Calculated properties

AgAu5Zn2 intermetallic (space group #55) / DFT (r2SCAN) / average interband ε₂ between 800 and 2500 nm 27
strontium lanthanum selenide SrLa4Se5 (space group #12) / r2SCAN+rVV10 / average interband ε₂ between 800 and 2500 nm 13
Mg2Pt5In (space group Pbam) / DFT (r2SCAN) / average interband ε₂ between 800 and 2500 nm 39
Sr3Pt2Bi3 intermetallic (space group #63) / r2SCAN+rVV10 / average interband ε₂ between 800 and 2500 nm 16
Sc2NiGa3 (space group Cm) / DFT (r2SCAN) / average interband ε₂ between 800 and 2500 nm 34
strontium rhodium phosphide Sr2Rh7P6 (space group #113) / DFT (r2SCAN) / average interband ε₂ between 800 and 2500 nm 24
cerium iridium silicide CeIrSi3 (space group #107) / DFT (r2SCAN) / average interband ε₂ between 800 and 2500 nm 33
Nb2Rh3In2 intermetallic (space group #166) / DFT (r2SCAN) / average interband ε₂ between 800 and 2500 nm 33
HfTaPt4 intermetallic (space group #12) / DFT (r2SCAN) / average interband ε₂ between 800 and 2500 nm 13
scandium zinc silicide ScZnSi (space group #194) / DFT (r2SCAN) / average interband ε₂ between 800 and 2500 nm 32
Zr2ZnAl intermetallic (space group #65) / DFT (r2SCAN) / average interband ε₂ between 800 and 2500 nm 35
La2Pd3AuSn2 intermetallic (space group #156) / DFT (r2SCAN) / average interband ε₂ between 800 and 2500 nm 26
Ca2TaIr3 intermetallic (space group #194) / DFT (r2SCAN) / average interband ε₂ between 800 and 2500 nm 31
lanthanum platinum germanide La3Pt2Ge4 (space group #12) / DFT (r2SCAN) / average interband ε₂ between 800 and 2500 nm 34
Sc2Rh4Ir2B (space group I4/mmm) / DFT (r2SCAN) / average interband ε₂ between 800 and 2500 nm 40
Hf4Bi2AsP (space group P-3m1) / DFT (r2SCAN) / average interband ε₂ between 800 and 2500 nm 35
MgPd5Au6 (space group Immm) / DFT (r2SCAN) / average interband ε₂ between 800 and 2500 nm 25
TaRu4Ga3 intermetallic (space group #139) / DFT (r2SCAN) / average interband ε₂ between 800 and 2500 nm 12
Y2Mg intermetallic (space group #123) / DFT (r2SCAN) / average interband ε₂ between 800 and 2500 nm 27
Li7Sn2 intermetallic (space group #65) / DFT (r2SCAN) / average interband ε₂ between 800 and 2500 nm 13
dhcp Gd / DFT (r2SCAN) / average interband ε₂ between 800 and 2500 nm 28
CaPt4Au8 (space group I4/mmm) / DFT (r2SCAN) / average interband ε₂ between 800 and 2500 nm 39
Ni2CuZn9 intermetallic (space group #2) / DFT (r2SCAN) / average interband ε₂ between 800 and 2500 nm 38
Y4MgZn2Ga intermetallic (space group #166) / DFT (r2SCAN) / average interband ε₂ between 800 and 2500 nm 16